DFT results

[hybrid DFT (HSE06)] As5 Au1 Ba8 (No. 82): calculated least direct gap = 1.46 eV, calculated band gap with spin-orbit coupling = 1.15 eV, calculated least direct gap with spin-orbit coupling = 1.27 eV
[GW (G0W0 from r²SCAN)] VF2 (P42/mnm): calculated least direct gap = 4.59 eV, calculated band gap with spin-orbit coupling = 4.57 eV, quasiparticle weight at valence top = 0.75, quasiparticle weight at conduction bottom = 0.85
[r²SCAN+U] CuWO4 (P-1): calculated least direct gap = 2.51 eV, calculated band gap with spin-orbit coupling = 2.41 eV [expt.: CuWO4 (phase not stated): band gap 2.3 eV (approximate, n-type)]
[hybrid DFT (HSE06)] Au1 Co1 O2 (No. 166): calculated least direct gap = 2.36 eV, calculated band gap with spin-orbit coupling = 1.24 eV, calculated least direct gap with spin-orbit coupling = 2.23 eV
[hybrid DFT (HSE06)] Mo1 O6 Sr2 Y1 (No. 12): calculated least direct gap = 1.53 eV
[hybrid DFT (HSE06)] Cl6 K3 Na1 Rb2 (No. 12): calculated least direct gap = 6.38 eV, calculated band gap with spin-orbit coupling = 6.34 eV
[hybrid DFT (HSE06)] Mo1 Nb1 O6 Sr2 (No. 14): calculated least direct gap = 1.83 eV
[hybrid DFT (HSE06)] Ba4 Sb4 Sn1 (No. 137): calculated least direct gap = 0.39 eV, calculated band gap with spin-orbit coupling = 0.20 eV, calculated least direct gap with spin-orbit coupling = 0.20 eV
[r²SCAN+rVV10] Al2 Ba1 S6 Sn1 (No. 15): calculated least direct gap = 1.03 eV, calculated band gap with spin-orbit coupling = 1.00 eV
[hybrid DFT (HSE06)] lithium orthotellurate (No. 148): calculated least direct gap = 5.24 eV, calculated band gap with spin-orbit coupling = 5.05 eV, calculated least direct gap with spin-orbit coupling = 5.25 eV
[DFT (r2SCAN)] Hf2 Nb2 O13 Pb4 (No. 1): calculated least direct gap = 2.57 eV, calculated band gap with spin-orbit coupling = 2.10 eV
[hybrid DFT (HSE06)] Mg1 Mn5 O24 P6 Ti1 (No. 1): calculated least direct gap = 1.67 eV
[hybrid DFT (HSE06)] Mg3PtH6 (Cmc21): calculated least direct gap = 2.23 eV, calculated band gap with spin-orbit coupling = 1.83 eV, calculated least direct gap with spin-orbit coupling = 2.19 eV
[hybrid DFT (HSE06)] Cs2 O13 P4 Ti1 (No. 2): calculated least direct gap = 4.55 eV, calculated band gap with spin-orbit coupling = 4.54 eV
[DFT (r2SCAN)] Ba3In2MoO9 (P-3m1): calculated least direct gap = 2.08 eV
[hybrid DFT (HSE06)] titanium disulphide (No. 87): calculated least direct gap = 1.10 eV, calculated band gap with spin-orbit coupling = 0.98 eV [expt.: TiS2 (C6 (CdI2 type), P-3m1): optical gap 0.7 eV (298 K, near-stoichiometric, slightly Ti-rich)]
[hybrid DFT (HSE06)] F9 K3 Na2 Rh1 (No. 12): calculated least direct gap = 1.69 eV
[hybrid DFT (HSE06)] NaSn2MoF8 (P-1): calculated least direct gap = 3.42 eV
[hybrid DFT (HSE06)] Cl3 Hg1 Np1 (No. 2): calculated least direct gap = 2.92 eV
[hybrid DFT (HSE06)] Ce1 Cr1 O6 Sr2 (No. 14): calculated least direct gap = 2.53 eV
[hybrid DFT (HSE06)] F4 K1 Rb1 Zn1 (No. 107): calculated least direct gap = 8.00 eV, calculated band gap with spin-orbit coupling = 6.78 eV
[hybrid DFT (HSE06)] Sr4Sb2S (Cmce): calculated least direct gap = 1.62 eV, calculated band gap with spin-orbit coupling = 1.48 eV, calculated least direct gap with spin-orbit coupling = 1.48 eV
[hybrid DFT (HSE06)] B17 H17 S2 (No. 2): calculated least direct gap = 3.90 eV, calculated band gap with spin-orbit coupling = 3.90 eV
[hybrid DFT (HSE06)] Ba1 O6 Ru2 (No. 55): calculated least direct gap = 1.71 eV